Simulation summary

Compound  Theory  Cu height above the topmost atoms of the clean surface [Å]  off-site displacement of Cu [Å]  Distance from the copper atom to its nearest silicon neighbor [Å]  Distance from the copper atom to its nearest molybdenum neighbor [Å]  Bader charge of the copper atom [e]  Largest host-lattice atomic displacement u_max [Å]
Cu in place of one Mo atom 4.6 Å below the Si-terminated hexagonal MoSi2(10-11) surface  rev-vdW-DF2  -4.65  0.15  2.53  3.04  0.01  0.14